1. Ba2SnTe3 in C2/c, -1.5% biaxial strain parallel to (001): r²SCAN (remark: doubtful: two programs disagree under PBEsol) harmonic mean of the directional hole effective masses 0.946 m0
2. CoIrAl2Cu2 in C2/m: r²SCAN (remark: doubtful: it includes the strain energy of another functional's geometry) formation energy per atom -0.24 eV atom⁻¹
3. Sr2Ni2Al in Immm: r²SCAN mean atomic volume 23.4 Å^3/atom
4. ScPd4ZnGa2 in Immm: r²SCAN mean atomic volume 15.1 Å^3/atom
5. Al2Ga2SSe5 in P-3m1: r2SCAN+D3(BJ) formation energy per atom -0.75 eV atom⁻¹
6. Sr3HgSb2O9 in P-3m1: PBEsol mean atomic volume 14.2 Å^3/atom
7. SnPtS2Te2 in P2/m, +1.2% biaxial strain in the (001) plane: rev-vdW-DF2 a 5.809 Å, unit-cell edge length b 3.979 Å, c-axis length 6.627 Å, volumetric mass density 6.906 g/cm3, ⟨d_NN⟩ 2.560 Å, distance from platinum to the closest atom in its first coordination shell 2.413 Å
8. Fe5Ga2Si in I4/mmm: r²SCAN calculated electronic band gap 0.00 eV